Computed values

1. a-SiO2 with a surface OH coverage of 4.1 per nm², reaction OH* + OctPO3H2 → C8H18O3P* + H2O (OctPO3H2 = octylphosphonic acid), lateral cell area 2.90 nm², under 10 Pa of gas: transition-state theory on optB88-vdW//r2SCAN+rVV10 (remark: r2SCAN+rVV10 missed its lab check on sticking probabilities; one patch of a glass that a learned potential made; the slab has a lower form; with estimated vibrations) E_a(from adsorbed state, 250 °C) in the Arrhenius rate law 1.05 eV, log k (base 10, k in s⁻¹) for the surface reaction from the adsorbed state at 250 °C 1.6, log10 of the backward rate constant (s⁻¹) at 250 °C 7.0, decadic logarithm of the reaction probability per incident molecule at 250 °C -1.0
2. bare molybdenum(110), reaction [C6H5N]H* + Mo(NMe2)4 → [C6H5N]Mo(NMe2)3* + HNMe2 (Mo(NMe2)4 = tetrakis(dimethylamido)molybdenum) at a full inhibitor layer of aniline (bound by aniline → C6H6N* + ½ H2; 2.6 per nm²), less one molecule per cell,, lateral cell area 1.54 nm², under 10 Pa of gas: transition-state theory on r2SCAN+rVV10 (remark: not checked against measurements; an unconfirmed saddle; its electronic state is in doubt; with estimated vibrations) E_a(from adsorbed state, 250 °C) in the Arrhenius rate law 0.12 eV, lg(A/s⁻¹) for the forward reaction of the adsorbed reactant, T = 250 °C 9.4, log k (base 10, k in s⁻¹) for the surface reaction from the adsorbed state at 250 °C 8.2
3. bare tungsten(110), reaction AlMe2(OiPr) → AlC4H10O* + CH3* (AlMe2(OiPr) = isopropoxodimethylaluminium) at a full inhibitor layer of bis(dimethylamino)dimethylsilane (bound by SiMe2(NMe2)2 → SiC4H12N* + C2H6N*; 1.3 per nm²), lateral cell area 1.48 nm², under 10 Pa of gas: transition-state theory on optB88-vdW//r2SCAN+rVV10 (remark: not checked against measurements; from a constrained structure, not a true saddle; the top may be a constrained point on the way into the layer; with estimated vibrations) E_a(from adsorbed state, 250 °C) in the Arrhenius rate law 0.74 eV, log k (base 10, k in s⁻¹) for the surface reaction from the adsorbed state at 250 °C 3.6, log10 of the backward rate constant (s⁻¹) at 250 °C 3.9, lg(r_f / s⁻¹) per site, reverse reaction excluded, T = 250 °C -4.1
4. bare ruthenium(0001), reaction AlCl3 → AlCl2* + Cl* at a full inhibitor layer of (dimethylamino)trimethylsilane (bound by SiMe3(NMe2) → SiC5H14N* + ½ H2; 1.9 per nm²), lateral cell area 1.57 nm², under 10 Pa of gas: transition-state theory on optB88-vdW//r2SCAN+rVV10 (remark: not checked against measurements; from a constrained structure, not a true saddle; the inhibitors move aside, over an unknown barrier; the top may be a constrained point on the way into the layer; with estimated vibrations) E_a(from adsorbed state, 250 °C) in the Arrhenius rate law 1.54 eV, log k (base 10, k in s⁻¹) for the surface reaction from the adsorbed state at 250 °C -1.4, log10 of the backward rate constant (s⁻¹) at 250 °C -4.9, decadic logarithm of the reaction probability per incident molecule at 250 °C -4.7